Calculated properties

H2 on the methylcyclopentadienyl-modified Ru(0001) slab (initial MeCp surface density 2.5 per nm²), in-plane cell area 1.59 nm² / RPBE//rev-vdW-DF2 (remark: the same calculation in rev-vdW-DF2 missed its lab check on clean surfaces; an adsorbed state may be short-lived) / adsorption energy, with more negative values meaning stronger binding -0.01 eV